Computed values

Calculations on a (100)-oriented surface of BaCoSi2 [Pmmn] (film thickness 5.8 Å) with DFT (LDA) (remark: doubtful: it includes the strain energy of another functional's geometry) yield a surface energy γ of 1.40 J/m².
Calculations on a (11-20)-oriented surface of InSn2Te3 [P-3m1] (film thickness 4.4 Å) with MS1 (remark: doubtful: it includes the strain energy of another functional's geometry) yield a surface energy γ of 0.19 J/m².
With PET-MAD-S 1.6 (machine-learned potential), we obtain for a (010)-oriented surface of Ag3SF2 [Immm] (film thickness 7.3 Å) a surface energy γ of 0.47 J/m².
Calculations on the (101) surface of LuAg4 [I4/m] (10.5 Å film) with DFT-PBEsol yield a surface energy γ of 1.49 J/m².